Calculated properties

Task: estimate the HSE result for an Au_V center in MgV₂O₄ (I4₁/amd, no. 141) (1 of 8 replaced).
Answer: DOS within ~0.4 eV of EF 0.004 states/eV per atom, total spin moment ms of the cell 2 μ_B and largest single-site spin moment (m_max) 1.661 μ_B

Q: What does GAM give for β-NiAl?
A: The DOS within ~0.4 eV of EF is 0.447 states/eV per atom.

Task: estimate the HSE result for ScMnCo₂C (P4/mmm, no. 123).
Answer: DOS within ~0.4 eV of EF 0.191 states/eV per atom, spin polarization ratio near the Fermi energy 30.20 % and largest single-site spin moment (m_max) 3.132 μ_B

Q: What does r²SCAN give for a Li_Pd center (site 2 of 3) in Mg₂Pd₃Sn₂ (R3m, no. 160) (1 of 12 replaced)?
A: The DOS within ~0.4 eV of EF is 0.364 states/eV per atom.

Task: estimate the r2SCAN+SOC result for BaZn₃Ga₄ (P4/mmm, no. 123) (remark: doubtful).
Answer: DOS within ~0.4 eV of EF 0.352 states/eV per atom

Q: What does HSE give for a Mg_Ca center in Ca₂Rh₃Pt (R-3m, no. 166) (1 of 8 replaced)?
A: The DOS within ~0.4 eV of EF is 0.502 states/eV per atom.

Q: What does HSE give for a neutral Ni_Sc center (13-fold site) in Sc₆NiGa₂ (P-62m, no. 189) (periodic cell with 27 atoms)?
A: The DOS within ~0.4 eV of EF is 0.558 states/eV per atom, the spin polarization ratio near the Fermi energy is 29.07 % and the largest single-site spin moment (m_max) is 0.861 μ_B.

Task: estimate the SOGGA result for Ti₂InN (R3m, no. 160).
Answer: DOS within ~0.4 eV of EF 0.526 states/eV per atom

Measurements on CoPt3 (Pm-3m) find an ordered moment of 1.64 μB (L1_2 ordered, for Co, bulk, chemically ordered, polarized neutron scattering).
Task: estimate the WC result for CoPt₃ (Pm-3m, no. 221).
Answer: DOS within ~0.4 eV of EF 1.315 states/eV per atom, spin polarization ratio near the Fermi energy -43.59 % and largest single-site spin moment (m_max) 1.895 μ_B

Task: estimate the HSE result for an I_Se center (3-fold site) in CuBSe₂ (C2/m, no. 12) (1 of 16 replaced).
Answer: DOS within ~0.4 eV of EF 0.169 states/eV per atom

Q: What does GGA-PBEsol give for Te substituting for Sb in Y4As3Sb (Cmmm) (1 in 4)?
A: The DOS within ~0.4 eV of EF is 0.150 states/eV per atom.

Task: estimate the r2SCAN+SOC result for a P_Te center (site 1 of 2) in Sc₈Bi₃AsTe₄ (R-3m, no. 166) (1 of 8 replaced).
Answer: DOS within ~0.4 eV of EF 0.519 states/eV per atom